{"compound": "tetragonal HfTiNbAu", "space_group": "P4mm, tetragonal", "method": "r²SCAN", "colour CIELAB (L*)": 79, "colour CIELAB (a*)": 2, "colour CIELAB (b*)": 5, "colour CIELAB (C*)": 5}
{"compound": "hexagonal LaPd2Cu3", "space_group": "P6/mmm, hexagonal", "method": "r²SCAN", "reflectance (450 nm) [%]": 53, "reflectance (550 nm) [%]": 58, "reflectance (633 nm) [%]": 57, "reflectance (650 nm) [%]": 58}
{"compound": "cubic CaLaAgAu", "space_group": "F-43m, cubic", "method": "r²SCAN", "shear modulus [GPa]": 21.3, "Young's modulus [GPa]": 57.0, "Poisson ratio": 0.34, "density [g/cm³]": 7.83, "hydrostatic bulk modulus [GPa]": 59.0, "universal anisotropy index": 0.03}
{"compound": "tetragonal ZrTiZnAl", "space_group": "P4mm, tetragonal", "method": "r²SCAN", "resistivity times mean free path along worst axis [×10⁻¹⁶ Ω m²]": 29.4, "spin polarisation of current [%]": 6}
{"compound": "cubic MgHfIrPt", "space_group": "F-43m, cubic", "method": "r²SCAN", "states at Fermi level with spin-orbit coupling [per eV per atom]": 0.47, "cohesive energy with spin-orbit coupling [eV/atom]": 5.74}
{"compound": "monoclinic Rb2NaBP2", "space_group": "C2/m, monoclinic", "method": "r2SCAN+rVV10", "mean Bader charge (Rb) [e]": 0.77, "mean Bader charge (Na) [e]": 0.81, "mean Bader charge (B) [e]": -1.08, "mean Bader charge (P) [e]": -0.64}
{"compound": "orthorhombic Tl2U2O7", "space_group": "Imma, orthorhombic", "method": "r²SCAN", "volume [Å³ per atom]": 17.6}
{"compound": "hexagonal Y3NiGa2Al3", "space_group": "P-62m, hexagonal", "method": "r²SCAN", "states at the Fermi level per eV per atom of its element (Y 4d)": 0.42, "states at the Fermi level per eV per atom of its element (Ni 3d)": 0.20, "states at the Fermi level per eV per atom of its element (Ga 4s)": 0.010, "states at the Fermi level per eV per atom of its element (Ga 4p)": 0.13, "states at the Fermi level per eV per atom of its element (Al 3p)": 0.15}
{"compound": "Sr4NiSb3O12", "space_group": "Im-3m", "method": "r2SCAN+U", "reflectance (450 nm) [%]": 7, "reflectance (550 nm) [%]": 7, "reflectance (633 nm) [%]": 8, "reflectance (650 nm) [%]": 8}
{"compound": "C8H12I2", "space_group": "C2/c", "method": "r2SCAN+rVV10", "gap slope with pressure [meV/GPa]": -114, "calculated gap slope with log volume [eV]": 1.02, "calculated least direct gap slope with log volume [eV]": 0.49, "hydrostatic bulk modulus [GPa]": 9.0}
{"compound": "orthorhombic Sr2Ir3As4", "space_group": "Fmmm, orthorhombic", "method": "r²SCAN", "states at the Fermi level [per eV per atom]": 0.58}
{"compound": "tetragonal LaZr2Rh2", "space_group": "I4/mmm, tetragonal", "method": "r²SCAN", "plasma frequency [eV]": 3.45, "rms Fermi velocity [×10⁵ m/s]": 3.97, "resistivity times mean free path [×10⁻¹⁶ Ω m²]": 17.2, "lowest plasma frequency [eV]": 2.75, "highest plasma frequency [eV]": 3.75, "resistivity times mean free path along best axis [×10⁻¹⁶ Ω m²]": 14.9}
{"compound": "rhombohedral Y4P2Se", "space_group": "R-3m, rhombohedral", "method": "r2SCAN+rVV10", "plasma frequency [eV]": 2.52, "rms Fermi velocity [×10⁵ m/s]": 4.10, "resistivity times mean free path [×10⁻¹⁶ Ω m²]": 33.2, "lowest plasma frequency [eV]": 1.82, "highest plasma frequency [eV]": 2.81, "resistivity times mean free path along best axis [×10⁻¹⁶ Ω m²]": 26.8}
{"compound": "trigonal LaFeTeO6", "space_group": "P-31c, trigonal", "method": "r2SCAN+U", "mean electron effective mass [electron masses]": 11.00}
{"compound": "Ba4RhAg2", "space_group": "C2/m", "method": "r²SCAN", "formation energy [eV per atom]": -0.22}
{"compound": "TlI-type AgCl", "method": "r²SCAN", "hole mass (along c) [m_e]": 0.55, "hole mass (along a) [m_e]": 0.75}
{"compound": "tetragonal CaPdPt2B", "space_group": "P4/mmm, tetragonal", "method": "r²SCAN", "electrons per atom (filled shells, Pd 4d)": 9.4, "band centre from the Fermi level (filled shells, Pd 4d) [eV]": -3.23, "electrons per atom (filled shells, Pt 5d)": 9.0, "band centre from the Fermi level (filled shells, Pt 5d) [eV]": -3.94, "electrons per atom (filled shells, B 2p)": 2.7, "band centre from the Fermi level (filled shells, B 2p) [eV]": -5.19}
{"compound": "triclinic CsTiSeS2", "space_group": "P-1, triclinic", "method": "r2SCAN + SOC", "valence spin splitting [meV]": 0.00, "valence spin splitting coefficient α [eV Å]": 0.00, "conduction spin splitting [meV]": 0.00, "conduction spin splitting coefficient α [eV Å]": 0.00}
{"compound": "LaCu2Zn9", "space_group": "I41/amd", "method": "r²SCAN", "unscreened plasma energy of free electrons [eV]": 3.78, "least unscreened plasma energy over polarisations [eV]": 3.20, "lowest plasmon [eV]": 12.45, "plasmonic quality −ε1/ε2 at 633 nm": 0.27, "sunlight absorbed by an opaque piece [%]": 34, "daylight through a 10 nm film [%]": 14}
{"compound": "monoclinic Sr3Au2Ge2", "space_group": "C2/m, monoclinic", "method": "r²SCAN", "electrons per atom (filled shells, Au 5d)": 9.8, "band centre from the Fermi level (filled shells, Au 5d) [eV]": -4.59, "electrons per atom (filled shells, Ge 4s)": 1.7, "band centre from the Fermi level (filled shells, Ge 4s) [eV]": -8.01, "electrons per atom (filled shells, Ge 4p)": 3.6, "band centre from the Fermi level (filled shells, Ge 4p) [eV]": -1.82}
{"compound": "tetragonal ordered BaAu2Ge0.5Si1.5", "space_group": "P-4m2, tetragonal", "method": "r²SCAN", "quadrupole coupling size (Ge) [MHz]": 48.7, "highest NQR line (Ge) [MHz]": 8.11}
{"compound": "Nd4Mg3Co2", "space_group": "P2/m", "method": "r²SCAN", "electrons per atom (filled shells, Nd 5d)": 2.6, "band centre from the Fermi level (filled shells, Nd 5d) [eV]": -1.48, "electrons per atom (filled shells, Co 3d)": 7.9, "band centre from the Fermi level (filled shells, Co 3d) [eV]": -1.94}
{"compound": "orthorhombic Sc2AgZn", "space_group": "Cmcm, orthorhombic", "method": "r²SCAN", "shear modulus [GPa]": 36.9, "Young's modulus [GPa]": 96.7, "Poisson ratio": 0.31, "density [g/cm³]": 5.68, "hydrostatic bulk modulus [GPa]": 84.8, "universal anisotropy index": 1.0}
{"compound": "rhombohedral BaAu9In2", "space_group": "R-3m, rhombohedral", "method": "r²SCAN", "quadrupole coupling size (In) [MHz]": 56.5, "highest NQR line (In) [MHz]": 9.42}